H2O2 adsorbed on bare monoclinic HfO2(001) (coverage 0.95 per nm², reacted: split into O2H (on Hf) and H (on O), 1 O-H bond opened) was studied in r2SCAN+rVV10 (remark: the surface is metastable, as it has a lower form; other products may be lower), where its reactive adsorption energy relative to the gas-phase molecule (negative = exothermic) equals -3.33 eV.

NF3 on Si(110) whose top Si atoms each carry one H (coverage 0.80 per nm², reacted: split into NHF2 (with H from the surface, unbound) and F (on Si), 1 F-N bond opened) was studied in rev-vdW-DF2//r2SCAN+rVV10 (remark: not checked against measurements; other products may be lower), where its reactive adsorption energy relative to the gas-phase molecule (negative = exothermic) equals -3.14 eV.

Ti(OiPr)4 adsorbed on bare Ti(0001) (coverage 0.64 per nm², reacted: split into TiC9H20O3 (on Ti), H (on Ti) and C3H7O (on Ti), 1 Ti-O and 1 C-H bonds opened) was studied in r2SCAN+rVV10 (remark: this method missed its lab check; the slab's magnetism is unchecked; the slab's magnetism is probably much exaggerated; other products may be lower), where its reactive adsorption energy relative to the gas-phase molecule (negative = exothermic) equals -5.30 eV.

Within HSE06-D3//r2SCAN+rVV10, ClF3 on the hydroxylated (111) surface of cubic bixbyite Y2O3, 3.1 bridging OH nm⁻² (coverage 0.52 per nm², reacted: split into F2Cl (on O and Y) and F (on Y), 1 Cl-F bond opened) (remark: not checked against measurements; other products may be lower) is found to have a reactive adsorption energy relative to the gas-phase molecule (negative = exothermic) of -4.65 eV.

HBr on hydroxylated α-Al2O3 (0001) with 5.1 on-top OH and 5.1 bridging OH groups per nm² (coverage 0.73 per nm², reacted: split into Br (on Al) and H (on O), 1 Br-H bond opened) was studied in r2SCAN+rVV10 (remark: not checked against measurements; other products may be lower), where its reactive adsorption energy relative to the gas-phase molecule (negative = exothermic) equals -1.22 eV.

Cl2 adsorbed on bare β-Si3N4(0001) (coverage 0.67 per nm², reacted: split into 2 × Cl (on Si), 1 Cl-Cl bond opened) was studied in RPBE-D3//r2SCAN+rVV10 (remark: not checked against measurements; the surface is metastable, as it has a lower form; other products may be lower), where its reactive adsorption energy relative to the gas-phase molecule (negative = exothermic) equals -3.65 eV.

Within RPBE-D3//r2SCAN+rVV10, Si2H6 adsorbed on Si0.5Ge0.5(100), with OH on each dimer's Si and H on its Ge, on alternate sides of the row (coverage 0.82 per nm², reacted: split into SiH3 (on Si) and SiOH4 (with OH from the surface, unbound), 1 Si-Si bond opened) (remark: not checked against measurements; one random arrangement of the alloy; other products may be lower) is found to have a reactive adsorption energy relative to the gas-phase molecule (negative = exothermic) of -0.77 eV.

Within HSE06-D3//r2SCAN+rVV10, SiMe3(NMe2) adsorbed on α-cristobalite SiO2(101) with 4.9 OCH3 per nm² (coverage 0.61 per nm², reacted: split into SiC3H9 (on O) and C3H9N (with CH3 from the surface, unbound), 1 Si-N bond opened) (remark: not checked against measurements; other products may be lower) is found to have a reactive adsorption energy relative to the gas-phase molecule (negative = exothermic) of -1.73 eV.

Within HSE06-D3//r2SCAN+rVV10, SF4 on clean monoclinic ZrO2(-111) (coverage 0.75 per nm², reacted: split into SF3 (on O and Zr) and F (on Zr), 1 S-F bond opened) (remark: not checked against measurements; other products may be lower) is found to have a reactive adsorption energy relative to the gas-phase molecule (negative = exothermic) of -2.97 eV.

Within vdW-DF2, ZrCl4 adsorbed on bare WC(0001), ending in W (coverage 1.14 per nm², reacted: split into ZrCl2 (on W) and 2 × Cl (on W), 2 Zr-Cl bonds opened) (remark: the same calculation in r2SCAN+rVV10 missed its lab check; other products may be lower) is found to have a reactive adsorption energy relative to the gas-phase molecule (negative = exothermic) of -1.53 eV.

Hf(NEtMe)4 adsorbed on hydroxylated bixbyite In2O3(111), with 3.4 bridging OH per nm² (coverage 0.56 per nm², reacted: HfC12H33N4 (with H from the surface, on O)) was studied in rev-vdW-DF2//r2SCAN+rVV10 (remark: not checked against measurements; other products may be lower), where its reactive adsorption energy relative to the gas-phase molecule (negative = exothermic) equals -1.74 eV.

CF2/GaN(0001), H on 3/4 of the outermost Ga atoms (coverage 0.95 per nm², reacted: CHF2 (with H from the surface, on Ga)) was studied in r2SCAN+rVV10 (remark: not checked against measurements; the slab has an unscreened polarization field; other products may be lower), where its reactive adsorption energy relative to the gas-phase molecule (negative = exothermic) equals -2.86 eV.